1. dhcp Pd, (0001) facet, 4.5 Å thick film: DFT (PBE) work function 5.23 eV [lab value: Pd (Fm-3m): work function 5.12 eV (given as chemical potential of solid metal)]
2. WGeSi [C2/m], (100) facet, 4.1 Å thick film: revPBE work function 4.61 eV
3. CuSnO2, sheet: DFT (PBE) (remark: doubtful) work function 5.20 eV
4. ZrS2, v_Zr^{0} center in a sheet, simulation box of 36 atoms: DFT (PBE) (remark: doubtful) work function 6.60 eV